HSE06+rVV10 on r2SCAN+rVV10 geometries predicts that one Cd atom on free-standing pristine monolayer 1H-MoTe2 (where it lands, in a periodic sheet of 63 atoms) has a highest filled level relative to the vacuum (on the atom's side) of -5.32 eV and a lowest empty level relative to the vacuum (on the atom's side) of -3.78 eV.
r2SCAN+rVV10 predicts that one Sb atom on suspended single-layer 1H-WS2 with a pair of neighbouring V_S in the upper face (relaxed adsorption geometry, approach from above, periodic sheet of 79 atoms) has a highest filled level relative to the vacuum (on the atom's side) of -5.79 eV and a lowest empty level relative to the vacuum (on the atom's side) of -5.43 eV.
r2SCAN+rVV10 gives single K atom on Se-deficient freestanding monolayer 1T-HfSe2, with a closest pair of Se atoms removed from the top and bottom surfaces (adsorption configuration, supercell of 46 atoms excluding the adatom) a highest filled level relative to the vacuum (on the atom's side) of -4.08 eV and a lowest empty level relative to the vacuum (on the atom's side) of -3.98 eV.
r2SCAN+rVV10 gives one Co atom on a free-standing trigonal-prismatic (1H) WS2 monolayer lacking one S atom in the upper face and the S atom directly beneath it (adsorption configuration, supercell of 79 atoms excluding the adatom) a highest filled level relative to the vacuum (on the atom's side) of -5.24 eV and a lowest empty level relative to the vacuum (on the atom's side) of -4.32 eV.
r2SCAN+rVV10 predicts that one Rh atom on free-standing monolayer 1T-HfSe2 with two Se vacancies, one in each face and as close as they can be (where it lands, in a periodic sheet of 46 atoms) (remark: the spin state depends on the k-mesh) has a highest filled level relative to the vacuum (on the atom's side) of -4.90 eV and a lowest empty level relative to the vacuum (on the atom's side) of -4.74 eV.
HSE06+rVV10 on r2SCAN+rVV10 geometries gives Ru adatom on free-standing 1L 1H-MoSe2 with a MoSe6 nanopore (one Mo and all six Se bonded to it absent) (adsorption configuration, supercell of 74 atoms excluding the adatom) a highest filled level relative to the vacuum (on the atom's side) of -5.56 eV and a lowest empty level relative to the vacuum (on the atom's side) of -5.11 eV.
r2SCAN+rVV10 predicts that free-standing monolayer 1H-MoSe2 with two Se vacancies, one in each face and as close as they can be (79 atoms per periodic cell of the layer) has a highest filled level relative to the vacuum of -5.60 eV and a lowest empty level relative to the vacuum of -4.43 eV.
r2SCAN+rVV10 predicts that one Y atom on a substrate-free 1H-WS2 single layer with an isolated S vacancy in the upper atomic plane of S (relaxed adsorption geometry, approach from above, periodic sheet of 80 atoms) has a highest filled level relative to the vacuum (on the atom's side) of -4.73 eV and a lowest empty level relative to the vacuum (on the atom's side) of -4.18 eV.
r2SCAN+rVV10 predicts that single Bi atom on free-standing ML 1H-MoS2 with a pair of nearest-neighbour vacant S columns (adsorption configuration, supercell of 77 atoms excluding the adatom) has a highest filled level relative to the vacuum (on the atom's side) of -5.72 eV and a lowest empty level relative to the vacuum (on the atom's side) of -5.34 eV.
r2SCAN+rVV10 gives Na single atom on pristine 1H-phase WSe2 monolayer, free-standing (adsorption configuration, supercell of 81 atoms excluding the adatom) (remark: the spin state depends on the k-mesh) a highest filled level relative to the vacuum (on the atom's side) of -3.01 eV and a lowest empty level relative to the vacuum (on the atom's side) of -2.93 eV.
r2SCAN+rVV10 gives Mn/1T-ZrS2 monolayer with one upper-face S monovacancy (one Mn atom, no substrate) (relaxed adsorption geometry, approach from above, periodic sheet of 47 atoms) (remark: the spin state depends on the k-mesh) a highest filled level relative to the vacuum (on the atom's side) of -5.11 eV and a lowest empty level relative to the vacuum (on the atom's side) of -4.91 eV.
HSE06+rVV10 on r2SCAN+rVV10 geometries gives one Zn atom on free-standing monolayer 1H-MoS2 with a vacancy of one Mo and three of its S neighbours (cut from the upper face) (where it lands from above, in a periodic sheet of 77 atoms) a highest filled level relative to the vacuum (on the atom's side) of -6.16 eV and a lowest empty level relative to the vacuum (on the atom's side) of -5.11 eV.
r2SCAN+rVV10 gives isolated W atom on free-standing monolayer 1H-MoS2 stretched biaxially by 2%, with two closest-spaced S vacancies on opposite faces (adsorption configuration, supercell of 79 atoms excluding the adatom) a highest filled level relative to the vacuum (on the atom's side) of -5.47 eV and a lowest empty level relative to the vacuum (on the atom's side) of -4.80 eV.
r2SCAN+rVV10 gives one Li atom on free-standing monolayer 1H-WS2 with a vacancy of one W and three of its S neighbours (cut from the upper face) (where it lands from above, in a periodic sheet of 77 atoms) a highest filled level relative to the vacuum (on the atom's side) of -5.08 eV and a lowest empty level relative to the vacuum (on the atom's side) of -4.72 eV.
HSE06+rVV10 on r2SCAN+rVV10 geometries predicts that one Co atom on free-standing monolayer h-BN with an isolated B vacancy, rim-substituted by 3 O atoms (adsorption configuration, supercell of 71 atoms excluding the adatom) has a highest filled level relative to the vacuum (on the atom's side) of -3.46 eV and a lowest empty level relative to the vacuum (on the atom's side) of -1.69 eV.
r2SCAN+rVV10 predicts that one Ir atom on free-standing monolayer 1H-MoS2 with one S vacancy in the upper face (where it lands from above, in a periodic sheet of 80 atoms) has a highest filled level relative to the vacuum (on the atom's side) of -5.65 eV and a lowest empty level relative to the vacuum (on the atom's side) of -5.08 eV.
HSE06+rVV10 on r2SCAN+rVV10 geometries gives one Pd atom on free-standing monolayer 1H-MoS2 with one S vacancy in the upper face, at 2% biaxial tension (where it lands from above, in a periodic sheet of 80 atoms) a highest filled level relative to the vacuum (on the atom's side) of -6.17 eV and a lowest empty level relative to the vacuum (on the atom's side) of -4.56 eV.
HSE06+rVV10 on r2SCAN+rVV10 geometries gives single Bi atom on S-deficient freestanding monolayer 1T-PtS2, with a closest pair of S atoms removed from the top and bottom surfaces (adsorption configuration, supercell of 46 atoms excluding the adatom) a highest filled level relative to the vacuum (on the atom's side) of -6.16 eV and a lowest empty level relative to the vacuum (on the atom's side) of -5.44 eV.
HSE06+rVV10 on r2SCAN+rVV10 geometries gives single potassium adatom on a suspended hexagonal SiO2 bilayer without defects (adsorption configuration, supercell of 84 atoms excluding the adatom) a highest filled level relative to the vacuum (on the atom's side) of -2.20 eV and a lowest empty level relative to the vacuum (on the atom's side) of -2.01 eV.
r2SCAN+rVV10 predicts that one Re atom on free-standing monolayer 1H-MoS2 with one S vacancy in the upper face (where it lands from above, in a periodic sheet of 80 atoms) has a highest filled level relative to the vacuum (on the atom's side) of -5.70 eV and a lowest empty level relative to the vacuum (on the atom's side) of -4.23 eV.
r2SCAN+rVV10 predicts that single Fe atom on S-deficient freestanding monolayer 1T-SnS2, with a closest pair of S atoms removed from the top and bottom surfaces (adsorption configuration, supercell of 46 atoms excluding the adatom) has a highest filled level relative to the vacuum (on the atom's side) of -6.05 eV and a lowest empty level relative to the vacuum (on the atom's side) of -5.16 eV.
HSE06+rVV10 on r2SCAN+rVV10 geometries gives K single atom on pristine 1H-phase MoSe2 monolayer, free-standing (adsorption configuration, supercell of 81 atoms excluding the adatom) (remark: the spin state depends on the k-mesh) a highest filled level relative to the vacuum (on the atom's side) of -3.22 eV and a lowest empty level relative to the vacuum (on the atom's side) of -2.91 eV.
r2SCAN+rVV10 gives an isolated Ru atom on suspended defect-free single-layer 2H-MoS2, strained 2% biaxially in tension (adsorption configuration, supercell of 81 atoms excluding the adatom) a highest filled level relative to the vacuum (on the atom's side) of -5.27 eV and a lowest empty level relative to the vacuum (on the atom's side) of -4.63 eV.
HSE06+rVV10 on r2SCAN+rVV10 geometries predicts that Mn adatom on freestanding pristine h-BN monolayer, biaxially stretched by 4% (adsorption configuration, supercell of 72 atoms excluding the adatom) has a highest filled level relative to the vacuum (on the atom's side) of -4.62 eV and a lowest empty level relative to the vacuum (on the atom's side) of -1.52 eV.
HSE06+rVV10 on r2SCAN+rVV10 geometries predicts that one Ca atom on free-standing pristine monolayer 1H-WS2 (where it lands, in a periodic sheet of 81 atoms) (remark: the spin state depends on the k-mesh) has a highest filled level relative to the vacuum (on the atom's side) of -3.68 eV and a lowest empty level relative to the vacuum (on the atom's side) of -3.43 eV.
r2SCAN+rVV10 predicts that one Ir atom on a substrate-free 1H-MoSe2 single layer with an isolated Se vacancy in the upper atomic plane of Se (relaxed adsorption geometry, approach from above, periodic sheet of 80 atoms) has a highest filled level relative to the vacuum (on the atom's side) of -5.17 eV and a lowest empty level relative to the vacuum (on the atom's side) of -4.73 eV.
r2SCAN+rVV10 gives Ru on free-standing 1L h-BN with a V_B under +6% biaxial strain (tensile) (adsorption configuration, supercell of 71 atoms excluding the adatom) a highest filled level relative to the vacuum (on the atom's side) of -4.70 eV and a lowest empty level relative to the vacuum (on the atom's side) of -3.81 eV.
HSE06+rVV10 on r2SCAN+rVV10 geometries predicts that one Ir atom on free-standing monolayer GaS with one S vacancy in the upper face (where it lands from above, in a periodic sheet of 63 atoms) has a highest filled level relative to the vacuum (on the atom's side) of -6.68 eV and a lowest empty level relative to the vacuum (on the atom's side) of -5.13 eV.
HSE06+rVV10 on r2SCAN+rVV10 geometries predicts that Au single atom on suspended monolayer h-BN containing a four-atom vacancy cluster (B + 3 nearest neighbours) (adsorption configuration, supercell of 68 atoms excluding the adatom) has a highest filled level relative to the vacuum (on the atom's side) of -4.17 eV and a lowest empty level relative to the vacuum (on the atom's side) of -2.43 eV.
r2SCAN+rVV10 gives one titanium atom on free-standing monolayer 1H-MoS2 with oxygen in place of one sulfur of the upper face (relaxed adsorption geometry, approach from above, periodic sheet of 81 atoms) a highest filled level relative to the vacuum (on the atom's side) of -4.52 eV and a lowest empty level relative to the vacuum (on the atom's side) of -4.10 eV.
HSE06+rVV10 on r2SCAN+rVV10 geometries gives Ag (single atom) / free-standing pristine 1L 1T-SnS2 (adsorption configuration, supercell of 48 atoms excluding the adatom) (remark: the spin state depends on the k-mesh) a highest filled level relative to the vacuum (on the atom's side) of -5.05 eV and a lowest empty level relative to the vacuum (on the atom's side) of -4.76 eV.
HSE06+rVV10 on r2SCAN+rVV10 geometries gives single silver adatom on a suspended hexagonal SiO2 bilayer without defects (adsorption configuration, supercell of 84 atoms excluding the adatom) a highest filled level relative to the vacuum (on the atom's side) of -4.62 eV and a lowest empty level relative to the vacuum (on the atom's side) of -3.08 eV.